When one Cs atom on a free-standing octahedral (1T) PtS2 monolayer missing one S atom from its upper face is calculated with HSE06+rVV10 on r²SCAN+rVV10 geometries (remark: the same calculation in r2SCAN+rVV10 missed its lab check), the relative energy of the deepest site (zero: adatom on pristine sheet) is -1.18 eV and the transition-state energy of through-layer migration, adatom on the pristine layer as reference is 5.51 eV.